{"compound": "Mn2FePd3", "space_group": "Cmmm", "system": "+5.4% shear strain between [100] and [001]", "method": "DFT-PBEsol", "magnetization M [Bohr magnetons per atom]": 1.94}
{"compound": "MnSb2F12", "system": "two-dimensional crystal", "method": "DFT-r2SCAN", "magnetization M [Bohr magnetons per atom]": 0.33}
{"compound": "SrNi2Ta2O9", "space_group": "Cmc2_1", "method": "DFT-r2SCAN", "magnetization M [Bohr magnetons per atom]": 0.21}
{"compound": "Ba2Ca3FeAl8", "space_group": "R3m", "method": "DFT-PBE", "magnetization M [Bohr magnetons per atom]": 0.16}
{"compound": "VNi3Te8", "system": "two-dimensional crystal, +2.25% biaxial strain in its plane", "method": "DFT (LDA)", "magnetization M [Bohr magnetons per atom]": 0.09}
{"compound": "LiDyPCl", "space_group": "R3m", "method": "WC", "magnetization M [Bohr magnetons per atom]": 1.25}
{"compound": "CoCu", "space_group": "P-6m2", "system": "+2.25% biaxial strain in the (10-10) plane, other dimensions held", "method": "DFT-r2SCAN", "magnetization M [Bohr magnetons per atom]": 0.90}
{"compound": "iron monophosphide", "space_group": "Pnma", "system": "on the lattice of FeAs", "method": "DFT-PBE", "magnetization M [Bohr magnetons per atom]": 0.00}
{"compound": "Sr3VO4F", "space_group": "I4/mcm", "method": "PBE+U", "magnetization M [Bohr magnetons per atom]": 0.22}
{"compound": "FeCoB2", "space_group": "P21/m", "system": "+2.4% biaxial strain in the (010) plane", "method": "DFT-r2SCAN", "remark": "doubtful", "magnetization M [Bohr magnetons per atom]": 0.00}
{"compound": "monoclinic nickel tungstate", "system": "+2.4% uniaxial strain along [100], other dimensions held", "method": "BLYP", "magnetization M [Bohr magnetons per atom]": 0.33}
{"compound": "Co5Pd3", "space_group": "P-6m2", "system": "+1% uniaxial strain along [0001], other dimensions held", "method": "DFT-PBE", "magnetization M [Bohr magnetons per atom]": 1.19}